Simulation summary

Calculations on LiB2AsO6 (R-3) with r²SCAN yield an ab-plane effective electron mass of 0.82 mₑ and an electron effective mass along the c axis of 2.1 mₑ.
With r²SCAN, we obtain for monoclinic strontium chromate(VI) an electron effective mass along the c axis of 7.4 mₑ, a conduction-band effective mass along b of 9.5 mₑ and an electron effective mass m* parallel to the reciprocal axis a* of 14 mₑ.
With r2SCAN+rVV10, we obtain for Br6KRb2Y (No. 14) a conduction-band effective mass along b of 4.9 mₑ, an effective electron mass at 4° to the ab-plane normal of 5.9 mₑ and an effective electron mass at 4° to the a direction of 14 mₑ.
Calculations on Fr2PtS2 (No. 71) with r2SCAN+rVV10 yield an a-axis electron effective mass of 0.73 mₑ, a conduction-band effective mass along b of 1.5 mₑ and an electron effective mass along the c axis of 2.4 mₑ.
With r²SCAN, we obtain for Li6O7Pd2 (No. 2) an effective mass of electrons at an angle of 18° to [1−10] of 1.9 mₑ, an effective electron mass at 7° to the ab-plane normal of 4.1 mₑ and an effective mass of electrons at an angle of 17° to [110] of 24 mₑ.
Calculations on nickel(II) pyrovanadate (Ni2V2O7) (No. 14) with r2SCAN+U yield an effective electron mass at 4° to the ab-plane normal of 4.1 mₑ, a conduction-band effective mass along b of 11 mₑ and an effective electron mass at 4° to the a direction of 16 mₑ.
With r2SCAN+U+rVV10, we obtain for Cl8LiMn2Rb3 (No. 164) an ab-plane effective electron mass of 0.74 mₑ and an electron effective mass along the c axis of 0.70 mₑ.
With r2SCAN+rVV10, we obtain for C9H9ClO (No. 43) an electron effective mass along the c axis of 2.1 mₑ and an a-axis electron effective mass of 6.8 mₑ.
Calculations on AmMo2NaO8 (No. 82) with r²SCAN yield an ab-plane effective electron mass of 18 mₑ and an electron effective mass along the c axis of 41 mₑ.
With r2SCAN+rVV10, we obtain for Al5Sb3Te3 (No. 25) an a-axis electron effective mass of 0.28 mₑ, an electron effective mass along the c axis of 0.52 mₑ and a conduction-band effective mass along b of 0.54 mₑ.
Calculations on CsMnO2 (No. 15) with r2SCAN+U yield a conduction-band effective mass along b of 0.81 mₑ, an effective mass of electrons at an angle of 12° to [101] of 0.89 mₑ and an effective mass of electrons at an angle of 24° to [10−1] of 1.1 mₑ.
With r2SCAN+rVV10, we obtain for Br6CdPdRb (No. 5) a conduction-band effective mass along b of 12 mₑ, a CB effective mass m_e* at 11° from the a* direction of 14 mₑ and an electron m* at 11° relative to the c axis of 24 mₑ.
With r2SCAN+U, we obtain for ZnUSbO6 (P-31c) an ab-plane effective electron mass of 2.6 mₑ and an electron effective mass along the c axis of 1.8 mₑ.
With r2SCAN+U+rVV10, we obtain for Cl4FeKLi (No. 4) an a-axis electron effective mass of 6.4 mₑ, a conduction-band effective mass along b of 8.6 mₑ and an effective mass of electrons along the ab-plane normal of 27 mₑ.
With r2SCAN+rVV10, we obtain for BiCs3Nd2Se6 (No. 12) an effective electron mass at 4° to the ab-plane normal of 0.56 mₑ, a conduction-band effective mass along b of 0.64 mₑ and an effective electron mass at 4° to the a direction of 0.68 mₑ.
Calculations on SeTe3Tl2Y2 (No. 156) with r2SCAN+rVV10 yield an ab-plane effective electron mass of 0.43 mₑ and an electron effective mass along the c axis of 19 mₑ.